| Crystal | Space group | Case | Theory | Result |
|---|---|---|---|---|
| calcite-type FeBO3 | R-3c | +2% uniaxial strain along [0001] | DFT (LDA) | calculated min. direct gap 0.757 eV |
| Ni3Co4Ti | #139 | under 9 GPa pressure | DFT-PBEsol | electronic density of states near the Fermi level (within about 0.2 eV) 1.327 states/eV per atom; DOS spin polarization near E_F -71.86 %; maximum spin magnetic moment on a single atom 1.127 Bohr magnetons |